Calculated properties

(1 1 -1) InWO4 surface in P2_1/c, monoclinic, terminated by O over O and In2W2O4 by r²SCAN+U → surface relaxation Δz of the outer O atoms (relative to the slab center, outward positive) 0.07 Å
(0 1 -1) Rb4CuSi2O7 surface in P-1, triclinic, terminated by O over Rb by r2SCAN meta-GGA → surface relaxation Δz of the outer O atoms (relative to the slab center, outward positive) -0.05 Å
(4 0 -1) CaCu2Sn2 surface in C2/m, monoclinic, terminated by Cu over CaSn2 by r2SCAN meta-GGA → surface relaxation Δz of the outer Cu atoms (relative to the slab center, outward positive) -0.30 Å
(0 0 1) Ba2LaTaO6 surface in C2/m, monoclinic, terminated by a half layer of La over O by r2SCAN meta-GGA → surface relaxation Δz of the outer La atoms (relative to the slab center, outward positive) -0.21 Å
Ba2SiP2 in P21/c, (011) surface, ending in Ba over BaP by r²SCAN+rVV10 → surface relaxation Δz of the outer Ba atoms (relative to the slab center, outward positive) -0.10 Å
(1 0 0) SrYScTe4 surface in P2/m, monoclinic, terminated by a half layer of Sc over Te by r²SCAN+rVV10 → surface relaxation Δz of the outer Sc atoms (relative to the slab center, outward positive) -0.63 Å
(1 0 1) NdNi2Si2 surface in I4/mmm, tetragonal, terminated by a half layer of Nd over Ni by r2SCAN meta-GGA → surface relaxation Δz of the outer Nd atoms (relative to the slab center, outward positive) -0.18 Å
Sr4Ti5Si4O22 in C2/m, (20-1) surface, ending in half a plane of Ti over 2 O by r2SCAN meta-GGA → surface relaxation Δz of the outer Ti atoms (relative to the slab center, outward positive) -0.33 Å
(0 0 1) Ti2V2C3 surface in C2/m, monoclinic, terminated by V over C by r2SCAN meta-GGA → surface relaxation Δz of the outer V atoms (relative to the slab center, outward positive) -0.12 Å
(1 1 0) Mn2SnS4 surface in Cmmm, orthorhombic, terminated by a half layer of MnSn over 2 S by r2SCAN meta-GGA → surface relaxation Δz of the outer Mn atoms (relative to the slab center, outward positive) -2.17 Å, surface relaxation Δz of the outer Sn atoms (relative to the slab center, outward positive) 0.00 Å
(0 1 0) KBaFeO3 surface in Cmce, orthorhombic, terminated by K over O by r²SCAN+U → surface relaxation Δz of the outer K atoms (relative to the slab center, outward positive) -0.09 Å
(0 1 -1) C14H18Cu2N2O14 surface in P-1, triclinic, terminated by H (out of HO) over HO, 2 H, 2 H, O (out of HO) and H by r²SCAN+rVV10 → surface relaxation Δz of the outer H atoms (relative to the slab center, outward positive) -0.10 Å
La2NiBi in Pnma, (101) surface, ending in Bi over La by r²SCAN+rVV10 → surface relaxation Δz of the outer Bi atoms (relative to the slab center, outward positive) -0.12 Å
(1 1 0) Mg2Ir5GeB2 surface in P4/mbm, tetragonal, terminated by a half layer of Ge over MgIr2 by r2SCAN meta-GGA → surface relaxation Δz of the outer Ge atoms (relative to the slab center, outward positive) -0.16 Å
(0 0 1) Ba5Ti2N6 surface in P-1, triclinic, terminated by Ba over Ba and BaN by r2SCAN meta-GGA (remark: The ionisation energy lies outside the usual range, so it may be wrong) → surface relaxation Δz of the outer Ba atoms (relative to the slab center, outward positive) -0.18 Å
YPdGa in Pnma, (001) surface, ending in Ga over Pd by r2SCAN meta-GGA → surface relaxation Δz of the outer Ga atoms (relative to the slab center, outward positive) -0.08 Å
(1 0 5) La5AuSe4 surface in Immm, orthorhombic, terminated by La5AuSe4 over La5AuSe4 by r²SCAN+rVV10 → surface relaxation Δz of the outer La atoms (relative to the slab center, outward positive) -0.13 Å, surface relaxation Δz of the outer Se atoms (relative to the slab center, outward positive) 0.14 Å, surface relaxation Δz of the outer Au atoms (relative to the slab center, outward positive) -0.10 Å
(0001) GeTe surface in R-3m, rhombohedral, terminated by Te over Ge by r²SCAN+rVV10 → surface relaxation Δz of the outer Te atoms (relative to the slab center, outward positive) 0.00 Å
(01-12) calcite-type ScBO3 surface, terminated by a half layer of O over a half layer of BO, a half layer of O and Sc by r2SCAN meta-GGA → surface relaxation Δz of the outer O atoms (relative to the slab center, outward positive) -1.89 Å
(1 0 1) SrZn2Ge2 surface in I4/mmm, tetragonal, terminated by a half layer of Sr over Zn by r2SCAN meta-GGA → surface relaxation Δz of the outer Sr atoms (relative to the slab center, outward positive) -0.27 Å
(10-11) ordered Sn0.5Ge0.5Te surface in R-3m, rhombohedral, terminated by a half layer of Sn over Te by r²SCAN+rVV10 → surface relaxation Δz of the outer Sn atoms (relative to the slab center, outward positive) -0.24 Å
(0 1 0) AlNbO4 surface in P2/c, monoclinic, terminated by 2 O over Al by r2SCAN meta-GGA → surface relaxation Δz of the outer O atoms (relative to the slab center, outward positive) 0.01 Å
(1 0 0) BaBiBS4 surface in C2/m, monoclinic, terminated by S over Bi by r2SCAN meta-GGA → surface relaxation Δz of the outer S atoms (relative to the slab center, outward positive) 0.10 Å
(11-20) NaBS2 surface in R-3c, rhombohedral, terminated by Na2S over S by r2SCAN meta-GGA → surface relaxation Δz of the outer Na atoms (relative to the slab center, outward positive) -0.36 Å, surface relaxation Δz of the outer S atoms (relative to the slab center, outward positive) 0.05 Å